Computed values

Zn(NO3)2 (R3); r2SCAN+rVV10 shifted to the HSE06 gap; refractive index extrapolated to infinite wavelength: 1.76; high-frequency dielectric constant ε∞: 3.10; RI at 589 nm: 1.79; Δn (long-wavelength limit): 0.389; optical anisotropy Δn (589 nm): 0.421; Abbe no.: 32
C22H18N2O4 (P-1); r2SCAN+rVV10 shifted to the HSE06 gap; refractive index extrapolated to infinite wavelength: 1.85; high-frequency dielectric constant ε∞: 3.41; RI at 589 nm: 1.92; Δn (long-wavelength limit): 0.557; optical anisotropy Δn (589 nm): 0.648; Abbe no.: 15
BaZn(CO3)F2 (P63/m); r2SCAN shifted to the HSE06 gap; refractive index extrapolated to infinite wavelength: 1.65; high-frequency dielectric constant ε∞: 2.71; RI at 589 nm: 1.66; Δn (long-wavelength limit): 0.095; optical anisotropy Δn (589 nm): 0.099; Abbe no.: 75
NH4(H3PO4)(H2PO4) (P21/c); r2SCAN+rVV10 shifted to the HSE06 gap; refractive index extrapolated to infinite wavelength: 1.52; high-frequency dielectric constant ε∞: 2.30; RI at 589 nm: 1.53; Δn (long-wavelength limit): 0.055; optical anisotropy Δn (589 nm): 0.056; Abbe no.: 90
HgNi2F6 (P-31m); r2SCAN+U shifted to the HSE06 gap; refractive index extrapolated to infinite wavelength: 1.63; high-frequency dielectric constant ε∞: 2.65; RI at 589 nm: 1.65; Δn (long-wavelength limit): 0.008; optical anisotropy Δn (589 nm): 0.008; Abbe no.: 36
BaMnO(BO3) (Pnma); r2SCAN+U shifted to the HSE06 gap; refractive index extrapolated to infinite wavelength: 1.90; high-frequency dielectric constant ε∞: 3.60; RI at 589 nm: 1.94; Δn (long-wavelength limit): 0.127; optical anisotropy Δn (589 nm): 0.148; Abbe no.: 27
K3Ag3Ta2S8 (C2/c); r2SCAN+rVV10 shifted to the HSE06 gap; refractive index extrapolated to infinite wavelength: 2.18; high-frequency dielectric constant ε∞: 4.77; RI at 589 nm: 2.30; Δn (long-wavelength limit): 0.093; optical anisotropy Δn (589 nm): 0.106; Abbe no.: 12
Fr2Hf(BO3)2 (R-3m); r2SCAN shifted to the HSE06 gap; refractive index extrapolated to infinite wavelength: 1.72; high-frequency dielectric constant ε∞: 2.94; RI at 589 nm: 1.74; Δn (long-wavelength limit): 0.056; optical anisotropy Δn (589 nm): 0.060; Abbe no.: 49
Li4Tb3BiSe8 (R-3m); r2SCAN shifted to the HSE06 gap; refractive index extrapolated to infinite wavelength: 2.65; high-frequency dielectric constant ε∞: 7.03; RI at 589 nm: 2.89; Δn (long-wavelength limit): 0.117; optical anisotropy Δn (589 nm): 0.163; direct absorption onset at α = 1 μm⁻¹: 2.91 eV
Au2P7 (C2/m); r2SCAN shifted to the HSE06 gap; refractive index extrapolated to infinite wavelength: 3.71; high-frequency dielectric constant ε∞: 13.8; RI at 589 nm: 4.48; Δn (long-wavelength limit): 0.216; optical anisotropy Δn (589 nm): 0.352; direct absorption onset at α = 1 μm⁻¹: 1.50 eV
PtC10N2H8Cl4 (P-1); r2SCAN+rVV10 shifted to the HSE06 gap; refractive index extrapolated to infinite wavelength: 1.85; high-frequency dielectric constant ε∞: 3.44; RI at 589 nm: 1.91; Δn (long-wavelength limit): 0.384; optical anisotropy Δn (589 nm): 0.438; Abbe no.: 19
Cs2TaSI5 (I4mm); r2SCAN+rVV10 shifted to the HSE06 gap; refractive index extrapolated to infinite wavelength: 2.19; high-frequency dielectric constant ε∞: 4.81; RI at 589 nm: 2.48; Δn (long-wavelength limit): 0.056; optical anisotropy Δn (589 nm): 0.254; direct absorption onset at α = 1 μm⁻¹: 2.16 eV
K2Cu2GeBr6 (C2/m); r2SCAN+rVV10 shifted to the HSE06 gap; refractive index extrapolated to infinite wavelength: 2.09; high-frequency dielectric constant ε∞: 4.38; RI at 589 nm: 2.25; Δn (long-wavelength limit): 0.117; optical anisotropy Δn (589 nm): 0.155; direct absorption onset at α = 1 μm⁻¹: 2.74 eV
NaZn(OH)3·3H2O (P-1); r2SCAN+rVV10 shifted to the HSE06 gap; refractive index extrapolated to infinite wavelength: 1.50; high-frequency dielectric constant ε∞: 2.26; RI at 589 nm: 1.52; Δn (long-wavelength limit): 0.028; optical anisotropy Δn (589 nm): 0.029; Abbe no.: 63
LiScSiO4 (Pnma); r2SCAN shifted to the HSE06 gap; refractive index extrapolated to infinite wavelength: 1.74; high-frequency dielectric constant ε∞: 3.03; RI at 589 nm: 1.76; Δn (long-wavelength limit): 0.033; optical anisotropy Δn (589 nm): 0.036; Abbe no.: 56
CsPO2F2 (Pnma); r2SCAN shifted to the HSE06 gap; refractive index extrapolated to infinite wavelength: 1.47; high-frequency dielectric constant ε∞: 2.17; RI at 589 nm: 1.48; Δn (long-wavelength limit): 0.046; optical anisotropy Δn (589 nm): 0.048; Abbe no.: 84
Cu2TcCl6 (R-3); r2SCAN+rVV10 shifted to the HSE06 gap; refractive index extrapolated to infinite wavelength: 2.48; high-frequency dielectric constant ε∞: 6.14; RI at 589 nm: 4.00; Δn (long-wavelength limit): 0.375; optical anisotropy Δn (589 nm): 1.719; direct absorption onset at α = 1 μm⁻¹: 1.93 eV
Li3V(PO4)2 (P-1); r2SCAN+U shifted to the HSE06 gap; refractive index extrapolated to infinite wavelength: 1.71; high-frequency dielectric constant ε∞: 2.94; RI at 589 nm: 1.73; Δn (long-wavelength limit): 0.073; optical anisotropy Δn (589 nm): 0.083; Abbe no.: 48
SrCa2SnBr8 (P2/m); r2SCAN+rVV10 shifted to the HSE06 gap; refractive index extrapolated to infinite wavelength: 1.91; high-frequency dielectric constant ε∞: 3.64; RI at 589 nm: 1.97; Δn (long-wavelength limit): 0.026; optical anisotropy Δn (589 nm): 0.028; Abbe no.: 19
KCaFeCl5 (C2/c); r2SCAN+U+rVV10 shifted to the HSE06 gap; refractive index extrapolated to infinite wavelength: 1.65; high-frequency dielectric constant ε∞: 2.72; RI at 589 nm: 1.67; Δn (long-wavelength limit): 0.015; optical anisotropy Δn (589 nm): 0.015; Abbe no.: 39
CaGeCl4 (C2); r2SCAN+rVV10 shifted to the HSE06 gap; refractive index extrapolated to infinite wavelength: 1.90; high-frequency dielectric constant ε∞: 3.61; RI at 589 nm: 1.95; Δn (long-wavelength limit): 0.091; optical anisotropy Δn (589 nm): 0.103; Abbe no.: 24
ReP3 (Pnma); r2SCAN shifted to the HSE06 gap; refractive index extrapolated to infinite wavelength: 4.43; high-frequency dielectric constant ε∞: 19.6; RI at 589 nm: 4.26; Δn (long-wavelength limit): 0.531; optical anisotropy Δn (589 nm): 0.718; direct absorption onset at α = 1 μm⁻¹: 0.58 eV
Tl2CuHgI6 (C2/m); r2SCAN+rVV10 shifted to the HSE06 gap; refractive index extrapolated to infinite wavelength: 2.63; high-frequency dielectric constant ε∞: 6.90; RI at 589 nm: 2.23; Δn (long-wavelength limit): 0.451; optical anisotropy Δn (589 nm): 0.713; direct absorption onset at α = 1 μm⁻¹: 1.23 eV
strontium chlorovanadate (Sr5V3O12Cl) (P63/m); r2SCAN shifted to the HSE06 gap; refractive index extrapolated to infinite wavelength: 1.88; high-frequency dielectric constant ε∞: 3.52; RI at 589 nm: 1.91; Δn (long-wavelength limit): 0.003; optical anisotropy Δn (589 nm): 0.002; Abbe no.: 34